DFT results

hydroxylated ZrO2 (monoclinic) (-111), 4.5 bridging OH/nm^2, reaction O-H* + SiH2(NEt2)2 → O-SiH2(NEt2)* + HNEt2 (first ligand exchange), slab model with a 1.33 nm² lateral cell by r2SCAN+rVV10 (remark: not checked against measurements; the by-product is still bonded) => energy of the adsorbed products relative to the separated reactants, before desorption -1.51 eV, E_des (product) 0.96 eV
the gas-phase ion-pair formation e⁻ + ZrHCl3 → ZrHCl2⁺ + Cl⁻ + e⁻ by CCSD(T)//ωB97X-D3(BJ) (remark: not checked against measurements) => 0 K thermochemical threshold energy 9.23 eV
RhAl(001)/KNbO3(001)/RhAl(001) capacitor (P4mm film, Rh-terminated electrodes) under short-circuit boundary conditions, 17 cation layers, KO-terminated, CsCl-type RhAl strained to match the film, abrupt interfaces, single domain by RPBE on r2SCAN+rVV10 geometries (remark: the same calculation in r2SCAN+rVV10 missed its lab check; the electrode is strained by up to 5.6%; carriers spilled into the film in r2SCAN+rVV10, so barriers and fields reflect a pinned band edge, not the interface; includes any change in the interface's bonding) => change in electron Schottky barrier height on polarization reversal (P away from minus toward the electrode) 0.82 eV
amorphous In-Ga-Zn oxide (In:Ga:Zn = 2:1:2), O atom (bonded to 2 In, 1 Ga and 1 Zn; 3.04 Å from the defect) at an O vacancy (charge 0; the missing O was bonded to 3 In and 1 Ga; nearest metals Ga at 1.6 Å, In at 1.9 Å, In at 2.4 Å, In at 2.4 Å and Ga at 3.5 Å) by r2SCAN meta-GGA (remark: such values missed their lab check; a learned potential made the glass) => ¹⁷O quadrupolar coupling constant C_Q 2.91 MHz, electric-field-gradient (EFG) asymmetry η 0.41
amorphous InGaZnO4 (cooled at 3 K/ps), O atom (bonded to 1 In, 1 Ga and 1 Zn; 2.67 Å from the defect) at interstitial H (charge +1; as a hydroxyl; nearest metals Zn at 2.5 Å, Zn at 2.6 Å, In at 2.7 Å, Zn at 2.9 Å and Zn at 3.0 Å) by HSE06 on r2SCAN geometries (remark: such values missed their lab check; a learned potential made the glass) => ¹⁷O quadrupolar coupling constant C_Q 5.40 MHz
H3O⁺-mediated Si–N hydrolysis in the SiN_x cluster model Si(OH)3-NHSiH3 in aqueous acid, 3 extra explicit H2O, [etchant] = 1 M, associative pathway by DLPNO-CCSD(T)/CBS//B3LYP-D4 plus ωB97M-V/SMD solvation (remark: this method missed its lab check; the change with temperature is unreliable; ωB97M-V's Si-N barriers are far below those from measured etch rates) => log10 of the reaction rate per bond in 1/s from the Eyring equation at 80 °C with 1 M etchant 4.0, log10 of the reaction rate per bond in 1/s from the Eyring equation at 160 °C with 1 M etchant 3.6
the second transition state in the aqueous cleavage of the Si-O bond of Si(OH)2-O in the ring Si(OH)2O(Si(OH)2O)2 (a cluster model of strained SiO2) by HF with H3O⁺, 3 further explicit waters, etchant at 1 mol/L, its parts already together, associative path; at this point: H transfer by B3LYP-D4/C-PCM => r(Si–O_leaving) 1.873 Å, imaginary frequency magnitude 499 cm^-1
OsSi (space group Pm-3m), r2SCAN structure by LAK => product of bulk resistivity and electron mean free path, ρ₀λ, for constant mean free path 16.6 ×10⁻¹⁶ Ω m²
clean (100) surface of MgO, C atom (bonded to 3 H and C; one of 4 alike) of intact adsorbed Zr(NEtMe)4, surface coverage 0.71 nm⁻² by r2SCAN ΔSCF on r2SCAN+rVV10 geometries (remark: its lab check passed, but had no case like this) => C 1s core-electron binding energy (CEBE) from the adsorbate-free substrate's vacuum level on a scale anchored to one measured line 289.28 eV
reaction cyclo[CH(SiH2)CHCHCHCH]* → cyclo[CH(SiH)CHCHCHCH]* + H* on Ni/Si-terminated NiSi(010) (axes b < a < c) by harmonic transition-state theory on optB88-vdW//rev-vdW-DF2 (remark: the same calculation in rev-vdW-DF2 missed its lab check on barriers) => log10 of the rate constant of the forward reaction in s⁻¹ at 200 °C 10.6, log10 of the rate constant of the forward reaction in s⁻¹ at 300 °C 11.1, log10 of the rate constant of the forward reaction in s⁻¹ at 400 °C 11.4, log10 of the backward rate constant in site⁻¹ s⁻¹ at 300 °C and unit coverages 8.7
gaseous GaClBr2, name: dibromochlorogallium by r2SCAN-D4//ωB97X-D3(BJ) (remark: this method's mean absolute error is over its lab check's limit) => IE_v 10.45 eV
gas-phase dissociative ionization e⁻ + CF3OCF=CF2 → CF3O + C2F3⁺ + 2 e⁻, parent molecule: perfluoro(methyl vinyl ether) by ωB97M-V//ωB97X-D3(BJ) (remark: a ground state's spin is unsure) => 0 K thermochemical threshold energy 14.68 eV
α-Al2O3 (space group R-3c), P on Al's site, charge -1, spin 1/2, about C3 symmetry, nucleus: Al with 6 O at 1.79 to 2.06 Å, 2.96 Å from the atom with the most spin, mean of 3 alike by DD-PBE0 on HSE06 geometries => e²qQ/h of ²⁷Al -3.71 MHz, net unpaired spin inside the atomic Voronoi polyhedron 0.001 electrons
the second transition state in the aqueous oxidation of the Si-C bond of SiF3-CH3 (a cluster model of a low-k organosilicate) by H2O2 with F⁻, 3 further explicit waters, etchant at 1 mol/L, its parts already together, multistep oxidation; at this point: Si-O forms, C-O forms, Si-C breaks, O-O breaks and H transfer by ωB97M-V/SMD//B3LYP-D4 (remark: probably too high, as this functional overestimates saddles with a long O-O bond) => Wiberg bond index (WBI) for the Si-C bond to the departing group 0.52, IAO partial charge of the central Si 1.90 e, leaving-carbon IAO charge -0.80 e, Wiberg bond order (WBO) of the forming silicon–oxygen bond 0.34
atomic N on the mono-Cl Si(100) 2×1 dimer surface, coverage of 0.85 nm⁻² by rev-vdW-DF2//r2SCAN+rVV10 (remark: not checked against measurements; the gap nearly closes, so it's sensitive to the cell and method; a bond of the surface opens) => E_ads (negative for stable adsorption) -5.02 eV, E(adsorbate/surface) − E(surface) − ½E(N2) 0.14 eV
monoclinic HfO2 (space group P21/c), S on O's site, charge +1, spin 1/2, on the O site with 3 Hf at a mean 2.08 Å, about C1 symmetry by DD-PBE0 on HSE06 geometries (remark: this charge is never the stable one) => net spin magnetization summed over all Hf sites 0.02 electrons, net spin magnetization summed over all O sites 0.43 electrons, net spin magnetization summed over all S sites 0.54 electrons
clean (0001) surface of ruthenium, reaction [C5H6O2]H* + Hf(NMe2)4 → [C5H6O2]Hf(NMe2)3* + HNMe2 (Hf(NMe2)4 = tetrakis(dimethylamido)hafnium) at a full inhibitor layer of acetylacetone (enol) (bound by Hacac → C5H7O2* + ½ H2; 2.5 per nm²), 10 Pa gas pressure, 1.57 nm² cell by transition-state theory on r2SCAN+rVV10 (remark: not checked against measurements; with estimated vibrations) => Arrhenius activation energy of the reaction from the adsorbed state at 250 °C 0.64 eV, base-10 logarithm of the Arrhenius A factor for reaction from the adsorbed precursor state in s⁻¹ at 250 °C 8.6, log10 of the surface reaction rate constant relative to the adsorbed state, k in s⁻¹, T = 250 °C 2.4, log10(k_−1/s⁻¹) for the reverse step at 250 °C -0.8, Arrhenius activation energy of the gaseous product's desorption step, 250 °C 0.76 eV, lg(A/s⁻¹), desorption of the gaseous product, T = 250 °C 18.1
RhO(CH2CHCHCH2)* → Rh(CH2CHCHCH2)* + O* on Rh(211) by rev-vdW-DF2 (remark: this method missed its lab check) => Ea from the adsorbed reactant 0.29 eV
polar o-Hf0.5Zr0.5O2 with 3.12% of the cations replaced by Mg and 1.56% of the O sites left vacant as compensation, epitaxially strained to the (001) plane of the polar phase at +2% biaxial strain, in its own lowest-energy orientation, single Zr16Hf15MgO63 SQS by r2SCAN+rVV10 => cell volume normalised by the number of cation sites 34.22 Å^3, mean in-plane stress (tensile positive) 5.8 GPa
the gas-phase reaction IrCp(CO)2 → IrCp(CO) + CO by r2SCAN-D4//PBE0-D3(BJ) (remark: not checked against measurements; a ground state's spin is unsure) => bond dissociation energy at 298 K (as an enthalpy) 299.6 kJ mol⁻¹
thiophene adsorbed on a free monolayer of MoS2, intact molecule, surface coverage 0.72 nm^-2 by r2SCAN+rVV10 => net atoms-in-molecules (Bader) charge on the adsorbate 0.05 e, adsorption-induced change in vacuum level, ΔE_vac -0.14 eV
one Ni atom on a free-standing pristine HfSe2 monolayer with the octahedral 1T structure, at its adsorption site by r2SCAN+rVV10 => Bader effective charge of Ni, positive for electron loss 0.03 e, local magnetic moment on the Ni atom from Hirshfeld partitioning 0.00 Bohr magnetons, spin moment of the whole cell (N↑ − N↓) 0 Bohr magnetons, shortest Ni-Se distance 2.27 Å, shortest Ni-Hf distance 2.73 Å
gas-phase reaction YCp3 + HF → YCp2F + CpH by ωB97M(2)//PBE0-D3(BJ) (remark: not checked against measurements; the reactants first form a complex; the barrier from the reactants' complex may be much higher) => single-step enthalpy barrier at 298 K from separated reactants -20.5 kJ mol⁻¹
gas-phase dissociative ionization e⁻ + AlF3(py) → AlF2(py) + F⁺ + 2 e⁻, py: pyridine by ωB97M-V//ωB97X-D3(BJ) (remark: not checked against measurements) => 0 K thermochemical threshold energy 24.65 eV
ZnO, oxygen divacancy, overall spin moment 1 μB when the defect charge is +1, 0 μB when it is 0 by HISS (remark: one charge is never the lowest (negative U); the pair isn't bound at some charges; such values missed their lab check) => spectral width of the emission at T = 0 K (h⁺ capture, initial q = 0) 0.36 eV
(CH3)3CNH2 adsorbed on Mo(110) by rev-vdW-DF2 => minimum adsorbate–surface N–Mo distance 2.33 Å, longest C-C bond length in the adsorbate 1.53 Å, C-N bond length of the adsorbed species 1.51 Å
amorphous Ga-Zn oxide (Ga:Zn = 2:1), O atom (bonded to 2 Ga and 1 Zn at 1.81 to 1.93 Å), defect-free, quenched sample 1 by r2SCAN meta-GGA (remark: such values missed their lab check; a learned potential made the glass) => ¹⁷O quadrupolar coupling constant C_Q 5.25 MHz, electric-field-gradient (EFG) asymmetry η 0.45
beta-Si3N4, C interstitial defect, charge +1, spin 1/2, about C1 symmetry, nucleus: Si with 4 N at 1.70 to 1.73 Å, 2.54 Å from the atom with the most spin by HSE06 hybrid DFT (remark: the isotropic part lacks core polarization) => eigenvalue of A(²⁹Si) closest to zero -75.7 MHz, median-magnitude eigenvalue of A(²⁹Si) -76.3 MHz, silicon-29 hyperfine interaction along the principal axis of strongest coupling -92.4 MHz
gaseous Zn(OMe), name: methoxozinc by binary-encounter-Bethe (BEB) theory on Hartree-Fock orbitals with an ωB97M-V threshold (remark: not checked against measurements) => electron-impact TICS at 10 eV 0.196 Å², electron-impact TICS at 12 eV 0.590 Å², electron-impact TICS at 15 eV 1.35 Å², electron-impact TICS at 20 eV 2.79 Å², electron-impact TICS at 30 eV 4.93 Å², electron-impact TICS at 50 eV 6.86 Å²
α-AlF3(01-12) plus one AlF3 unit, reaction Al* + 3 F* + CO(g) → AlF3(CO)(g) at the added Al atom (originally bonded to 5 F), periodic surface cell, 1.92 nm² in area by r2SCAN+rVV10 (remark: not checked against measurements) => energy of the overall reaction per atom removed 2.77 eV
AlCl3 on an initially clean (10-10) surface of GaN, coverage 1.01 per nm², reacted: split into AlCl2 (on Ga and N) and Cl (on Ga), 1 Al-Cl bond opened by ωB97M-V//r2SCAN+rVV10 (remark: not checked against measurements; counts from the monomer, though the vapour can be largely dimers; other products may be lower) => energy change on reactive adsorption of the gas-phase molecule (negative if exothermic) -3.69 eV
polar o-HfO2 with 6.25% of the cations replaced by Mg and 3.12% of the O sites left vacant as compensation, zero pressure, one Hf30Mg2O62 SQS by HSE06 hybrid DFT (remark: not checked against measurements) => a lattice parameter 5.219 Å, b-axis length 5.039 Å, lattice constant c 5.075 Å